According to LAK on r²SCAN+rVV10 geometries, 2H-MoSe$_2$ (P63/mmc) substitutionally doped with bromine to 5.0×10²⁰ cm⁻³ (1.56% of the selenium sites) (layered crystal in bulk form, neutral dopant superlattice, r2SCAN+rVV10 cell parameters of the undoped host, SOC excluded) (remark: not checked against measurements; the mass is rough, as the band is strongly mixed) has a ratio of doped to pristine band group velocity at the Fermi level, with supercell folding corrected for of 0.89.
At the LAK on r²SCAN geometries level, an In atom (bonded to 5 O; to 6 O without the defect; 2.45 Å from the defect) at an O vacancy (charge +2; the missing O was bonded to 2 In and 1 Zn; nearest metals In at 2.5 Å, In at 2.5 Å, Zn at 2.6 Å, Ga at 2.7 Å and Ga at 3.4 Å) in a-In–Ga–Zn–O with cation ratio In:Ga:Zn = 2:1:1 (remark: such values missed their lab check, which had only other elements; a learned potential made the glass; the sign means little, as η is near 1) shows a C_Q(¹¹⁵In) of -282 MHz.
At the ωB97M-V//ωB97X-D3(BJ) level, cleavage of the BCl$_2$–NH$_3$ bond in gas-phase BCl$_2$(NH$_3$) (remark: not checked against measurements) shows a 0 K bond dissociation energy of 1.07 eV.
At the ωB97X-D3(BJ) level, gaseous Ir(thd)⁻ (doublet, anion of: (2,2,6,6-tetramethyl-3,5-heptanedionato)iridium) (remark: a ground state's spin is unsure) shows a ZPE correction of 7.670 eV.